First-principles data

DFT-PBE run on MnP-type NiSi [Pnma], (100) surface, 7.7 Å film finished: work function = 4.83 eV; vs experimental value: NiSi (Pnma): work function 4.84 eV (approximate value)